compound & space group & case & theory & DOS near E_F (about ±0.2 eV) [states/eV per atom] & spin polarisation in the vicinity of the Fermi level [%] & highest spin moment of any atom [μB] \\
\hline
Al₄Co₃Mn (110) surface & P4/mmm & 10.0 Å film & WC & 0.612 & -12.91 & 3.032 \\